Pt(MeCp)Me3 adsorbed on bare Ru(0001), associative (non-dissociative) adsorption at 0.99 nm⁻² / rev-vdW-DF2 (remark: partly dissociated, with a bond stretched by over 18%; at best metastable, as a reacted form is lower in r2SCAN+rVV10) / shortest C_ads–Ru_surf bond distance: 2.20 Å